[r2SCAN+rVV10] amorphous Ta2O5 with 4.7 OH per nm², etch step *Ta + *OH + HBr(g) → *Ta-Br + H2O(g) (HBr turning OH into H2O), at a site with one Ta that starts bonded to O at 1.86, O at 1.90, O at 1.93, O at 1.97, O at 2.16 and O at 2.17 Å, 1.27 nm² cell (remark: one patch of a glass that a learned potential made; the saddle covers only a later part of the step; the surface is metastable, as it has a lower form; charges from the smooth valence density): QTAIM charge of the reacting Ta atom in the transition state = 2.95 e, QTAIM charge of the reacting O atom in the transition state = -1.32 e, QTAIM charge of the reacting Br atom in the transition state = -0.70 e, QTAIM charge of the reacting H atom in the transition state = 0.67 e